Computed values

model 2 of an O vacancy with added 2 F near the a-SiO₂/a-InGaZnO₄ interface, within non-crystalline InGaZnO₄, 3.2 Å from interface no. 1
functional: r2SCAN
remark: one site in one model; a nearby site is lower; a lower state of another sort isn't counted; a lower structure may be missing; includes a wider rearrangement of the stack; not checked against measurements
binding energy (positive if bound) relative to 2 separate atoms of interstitial F 7.0 Å into the amorphous InGaZnO4 (Fermi level at the VBM of amorphous InGaZnO4): 2.34 eV
binding energy (positive if bound) relative to 2 separate atoms of interstitial F 7.0 Å into the amorphous InGaZnO4 (Fermi level at mid-gap of amorphous InGaZnO4): 3.43 eV